Simulation summary

## hexagonal Hf6AgAs2 [P-62m]
r2SCAN meta-GGA results
ε_1 at 633 nm: 1.8
imaginary part of the dielectric constant at a wavelength of 633 nm: 22

## ZnGa4Sn [P6/mmm]
r2SCAN meta-GGA results
(ρλ)_max (worst transport axis): 12.4 ×10⁻¹⁶ Ω m²

## orthorhombic LaPd2P [Cmcm]
r2SCAN meta-GGA results
ε_2 at 3 eV excluding the intraband (Drude) term: 11
ε_2 at 5 eV excluding the intraband (Drude) term: 7.1

## monoclinic Ca3Ga2Ge4O14 [C2]
r2SCAN meta-GGA results
electron density-of-states effective mass: 0.39 m_e
N_C (300 K): 6.1e+18 cm^-3
energy separation to the next conduction band: 2.40 eV
hole effective mass: 9.4 m_e
density-of-states mass m_d* for holes: 11 m_e
valence band effective density of states N_v at room temperature: 9.4e+20 cm^-3

## monoclinic ordered Sr2.5Ca0.5Bi2 [C2/m]
r²SCAN+rVV10 results
main component V_zz of the EFG tensor at Ca: 4.08 ×10²¹ V/m²
EFG asymmetry (Ca): 0.43
Ca quadrupolar coupling magnitude: 4.02 MHz
highest pure quadrupole resonance frequency of calcium: 0.845 MHz

## hexagonal BaPt4Ga6 [P-6m2]
r2SCAN meta-GGA results
plasma frequency: 4.76 eV
r.m.s. Fermi speed: 6.40 ×10⁵ m/s
ρ_0λ product: 15.2 ×10⁻¹⁶ Ω m²
smallest principal plasma frequency: 3.55 eV
Drude plasma energy (maximum over directions): 6.55 eV
product of resistivity and electron mean free path along the most favourable axis: 9.09 ×10⁻¹⁶ Ω m²

## Ba2Pd2Zn [Immm]
r2SCAN meta-GGA results
hyperbolic spectral bandwidth Δ(ħω): 0.00 eV
average interband contribution to Im(ε) in the 800–2500 nm range: 23

## tetragonal Ti8Sb [I4/mmm]
r2SCAN meta-GGA results
bare conduction-electron plasma energy E_p: 2.57 eV
lowest principal unscreened plasma frequency: 2.50 eV
lowest plasmon energy ħω_pl: 17.19 eV
plasmonic figure of merit −ε′/ε″ at 633 nm: 0.15
solar absorptivity of the opaque material: 41 %
light transmittance τ_v of a 10 nm layer: 26 %